compound, symmetry, case, theory, calculated direct band gap [eV]
Sr2ZrTiO6, P4/mmm, -, HSEsol, 3.927
Sc3AlN4, Pmmm, "+1.5% biaxial strain in the (100) plane, other dimensions held", r2SCAN, 0.742